First-principles data

compound; space group; functional; remark; energy of formation [eV/atom]
Co₃Sn₄; #166; HSE; -; 0.19
CoNi₃In₂; #8; GGA-PBEsol; -; 0.06
La₂MgN₃; #71; GGA-PBEsol; -; -0.93
NbW₃Se₅Te₃; #156; GGA-PBEsol; doubtful: it includes the strain energy of another functional's geometry; -0.39
La2ScInO6; C2/m; r²SCAN; -; -3.30
Hf₄Fe₃Pt; #47; DFT-LDA; doubtful: it includes the strain energy of another functional's geometry; -0.53
SnGeO₃; #11; r²SCAN+D3(BJ); doubtful: it relaxed to a cell whose proportions differ from the given one's by over 8%; -1.58
Ti4ZrFe5; P4/mmm; HSE; -; 0.06
PdPtSi₂; #99; r²SCAN; -; -0.53
strontium magnesium tetrafluoride (SrMgF₄); #63; PET-MAD-S 1.6 (machine-learned potential); -; -4.02
In₅N₂PAs₂; #44; PET-MAD-S 1.6 (machine-learned potential); -; -0.14
Ca₂VInAl₂S₈; #111; HSE; -; -1.43